PW6B95-D3(BJ)//ωB97X-D3(BJ) run on bimolecular gas-phase exchange TiH3Br + BH3 → TiH4 + BH2Br (remark: not checked against measurements) finished: molar reaction enthalpy ΔrH at T = 298 K = 122.7 kJ mol⁻¹
PW6B95-D3(BJ)//ωB97X-D3(BJ) run on the gas-phase abstraction Pt(CH3)3Cp + F → Pt(CH2)(CH3)2Cp + HF (remark: the same calculation in ωB97M-V missed its lab check on transition metals' reaction enthalpies) finished: molar reaction enthalpy ΔrH at T = 298 K = -144.5 kJ mol⁻¹
rev-vdW-DF2//PBE0-D3(BJ) run on gas-phase reaction CF2C(OH)CHC(CF3)OH → CF2C(O)CHC(CF3)OH + H (remark: not checked against measurements) finished: enthalpy change for the reaction at 298 K = 279.6 kJ mol⁻¹
r2SCAN-D4//ωB97X-D3(BJ) run on the gas-phase oxidative addition CoCp(CO) + HBr → CoHCpBr(CO) (remark: the same calculation in ωB97M-V missed its lab check on transition metals' reaction enthalpies; a species has a lower, rearranged form) finished: molar reaction enthalpy ΔrH at T = 298 K = -117.9 kJ mol⁻¹